DFT results

Task: estimate the r2SCAN+rVV10 result for trigallium heptachloride (Ga3Cl7) [Pna2_1].
Answer: net magnetic moment μ 0.00 μB/atom

Q: What does r2SCAN give for AlClN2Sc4 [P6_3/mmc]?
A: The mean atomic volume is 15.6 Å3/atom.

Task: estimate the r2SCAN+U result for Fe2O(PO4) [C2/c].
Answer: shear modulus G 69 GPa and elastic modulus (E) 183 GPa

Task: estimate the r2SCAN result for MoTaW2 [Immm].
Answer: mass per unit volume 16.46 g cm⁻³, E_hull (compound itself excluded from the hull) 6 meV per atom, E_coh 7.50 eV atom⁻¹ and electronic density of states at the Fermi level N(EF) 0.38 per eV per atom

Q: What does HSE06 give for K3O4Sb [P-1]?
A: The theoretical bandgap is 4.10 eV.

Task: estimate the r2SCAN result for NaPSn [P6_3mc].
Answer: shear modulus G 22 GPa and elastic modulus (E) 53 GPa

Q: What does r2SCAN give for Al3C3Y [P6_3/mmc]?
A: The mass per unit volume is 3.91 g cm⁻³, the E_hull (compound itself excluded from the hull) is -79 meV per atom and the E_coh is 5.82 eV atom⁻¹.

Task: estimate the r2SCAN+U+rVV10 result for O5SbV [P2_1].
Answer: bulk modulus B 38 GPa

Task: estimate the r2SCAN result for Mo3Ir [Pm-3n].
Answer: net magnetic moment μ 0.00 μB/atom

Task: estimate the r2SCAN, against HSE06's band edges result for interstitial Cu in Tm2YSiO5N [Cc] (remark: 4f levels left out).
Answer: donor transition level below the conduction band minimum 1.63 eV, deepest defect transition level, from the nearer of the VBM and CBM 1.63 eV and acceptor ionization energy 3.95 eV

Q: What does r2SCAN give for a neutral N monovacancy in Hf3Li8N8Ti [P-1] (N-rich regime)?
A: The formation enthalpy is 3.82 eV.

Task: estimate the r2SCAN result for platinum(II) sulfate (PtSO4) [P4_2/m].
Answer: ΔEf -0.98 eV atom⁻¹